β-Si3N4(10-10) (NH2: 4.5 nm⁻², NH: 4.5 nm⁻²), etch step (*N)2SiF2 + HF(g) + H2O(g) → (*N)SiF3 + *NH + H2O(g) (HF breaking the Si-N back bond, with H2O as the proton's relay; once the site has reacted with 1 HF), 1.32 nm² cell by r2SCAN+rVV10 → length of the new Si-F bond in the product 1.65 Å, length of the new N-H bond in the product 1.01 Å
Si0.5Ge0.5(100)(2×1) with one F per dimer atom, etch step (*Ge)(*GeF)(*Si)SiF + F(g) → (*Ge)(*GeF)SiF2 + *Si• (F• breaking the Si-Si back bond), at a site where one Si atom starts bonded to F at 1.59, Si at 2.36, Ge at 2.39, Ge at 2.47 Å, 1.22 nm² cell by r2SCAN+rVV10 (remark: a structure isn't fully relaxed; its electronic state is in doubt; one random arrangement of the alloy) → length of the new Si-F bond in the product 1.61 Å